crystal, functional, Re-Br distance to the leaving ligand in the reactant [Å], total Wiberg-Mayer bond order to the leaving ligand, relaxed force constant of the bond that breaks [N/m], Bader charge on the leaving ligand in the reactant [e], electronic dissociation energy to unrelaxed fragments [kJ/mol]
the gas-phase reaction ReBr3 → ReBr2 + Br, PBE0-D3(BJ), 2.383, 0.97, 208, -0.40, 308